reaction Ru(C2H5)Cp(CO)2* → Ru(C2H5)(CO)2* + (Cp)* on Ru(10-11) / rev-vdW-DF2 (remark: DFT didn't follow the whole path) / Ru-C distance in the transition state (breaking bond) 2.17 Å / magnitude of the transition state's imaginary frequency (rigid slab) 76 cm-1 / net Bader charge on the adsorbate in the transition state -1.42 e / zero-point correction to the forward barrier -0.06 eV